Compound & Symmetry & System & Theory & Result & experimental value \\
\hline
TaCo2Al & P4/mmm & - & PBEsol & lowest zone-center optical phonon frequency (negative if imaginary) 144.1 cm-1; ρ_ab (phonon-limited, 300 K) 20.84 μΩ·cm; 300 K lattice-scattering resistivity along c 13.17 μΩ·cm; electron-phonon coupling constant λ 0.595; electronic mean free path ℓ at 300 K 8.163 nm & - \\
Na2O & Fm-3m & - & PBEsol & lowest zone-center optical phonon frequency (negative if imaginary) 239.2 cm-1; average κ_L at 300 K 8.082 W/(m K); average lattice thermal conductivity of the isotopically pure crystal at 300 K 8.083 W/(m K) & - \\
ordered Sc₀.₅Al₀.₅N & P4̄m2 & - & PBEsol & lowest zone-center optical phonon frequency (negative if imaginary) 268.6 cm-1; mean electronic dielectric constant ε_∞ 5.971; n_avg (long-wavelength limit, mean over directions) 2.444; optical birefringence (extraordinary minus ordinary) 0.037 & - \\
L12 PtCu₃ & - & under biaxial strain of +1.5% in the (111) plane & r2SCAN & lowest zone-center optical phonon frequency (negative if imaginary) 128.8 cm-1 & - \\
ordered Cd₀.₅Zn₀.₅S & P4̄m2 & under biaxial strain of +2.4% in the (001) plane & Stillinger-Weber (force field) & lowest zone-center optical phonon frequency (negative if imaginary) 126.8 cm-1 & - \\
CdI2 & R-3m & - & PBE+D3(BJ) & lowest zone-center optical phonon frequency (negative if imaginary) 52.08 cm-1; average κ_L at 300 K 1.015 W/(m K); κ_ph(300 K) perpendicular to the c axis 1.289 W/(m K); average lattice thermal conductivity of the isotopically pure crystal at 300 K 1.016 W/(m K) & - \\
Pb₂NH & R3̄m & - & PBEsol & lowest zone-center optical phonon frequency (negative if imaginary) -227.0 cm-1 & - \\
CdAs₂O₆ & P3̄1m & - & PBEsol & lowest zone-center optical phonon frequency (negative if imaginary) 130.4 cm-1; average κ_L at 300 K 9.922 W/(m K); κ_ph(300 K) perpendicular to the c axis 12.22 W/(m K); phonon thermal conductivity along the c-axis at 300 K 5.329 W/(m K); average lattice thermal conductivity of the isotopically pure crystal at 300 K 10.05 W/(m K) & - \\
antifluorite Li₂S & - & [110], [001] shear strain component = +1.5% & PET-OMAD-S (machine-learned potential) & lowest zone-center optical phonon frequency (negative if imaginary) 324.1 cm-1 & - \\
hexagonal Na₃P & - & - & PET-MAD-S 1.6 (machine-learned potential) & lowest zone-center optical phonon frequency (negative if imaginary) 28.36 cm-1 & - \\
PbSb2O6-type SrSb₂O₆ & P3̄1m & - & PBEsol & lowest zone-center optical phonon frequency (negative if imaginary) 125.1 cm-1; average κ_L at 300 K 8.796 W/(m K); κ_ph(300 K) perpendicular to the c axis 11.07 W/(m K); phonon thermal conductivity along the c-axis at 300 K 4.253 W/(m K); average lattice thermal conductivity of the isotopically pure crystal at 300 K 8.844 W/(m K) & - \\
A15 Ta₃Si & Pm3̄n & - & PBEsol & lowest zone-center optical phonon frequency (negative if imaginary) -26.94 cm-1 & - \\
MoIrCo₂ & P4/mmm & - & PBEsol & lowest zone-center optical phonon frequency (negative if imaginary) 117.9 cm-1 & - \\
α-rhombohedral B & - & under an applied pressure of 5 GPa & PBEsol & lowest zone-center optical phonon frequency (negative if imaginary) 488.3 cm-1; average κ_L at 300 K 123.7 W/(m K); κ_ph(300 K) perpendicular to the c axis 95.98 W/(m K); phonon thermal conductivity along the c-axis at 300 K 179.2 W/(m K); average lattice thermal conductivity of the isotopically pure crystal at 300 K 145.1 W/(m K) & B (phase not stated) at ambient pressure: thermal conductivity 27.7 W/(m K) (300 K), thermal conductivity 27 W/(m K) (near room temperature) \\
L10 PdCd & - & - & PBEsol & lowest zone-center optical phonon frequency (negative if imaginary) 150.3 cm-1 & - \\
Cs2GeH6 & Fm-3m & - & LDA & lowest zone-center optical phonon frequency (negative if imaginary) 74.27 cm-1 & - \\